Formula; Functional; Remark; Fraction of 5-fold coordinated Nb atoms [%]; Fraction of 6-fold coordinated Nb atoms [%]; Fraction of 7-fold coordinated Nb atoms [%]
amorphous In-Nb oxide (In:Nb = 5:1); r²SCAN; "a learned potential made the glass; not checked against measurements"; 28; 67; 5